Computed values

1. gas-phase dissociative electron attachment e⁻ + NbCl4(NEtMe) → NbCl4 + NEtMe⁻: B2GP-PLYP-D3(BJ)//ωB97X-D3(BJ) (remark: not checked against measurements) Eth (thermochemical, 0 K) 2.20 eV
2. Si2CN4 [Aea2], Ta on Si's site: HSE06 (remark: a further charge may be stable; this method missed its lab check) maximum stable charge state, q_max 1 e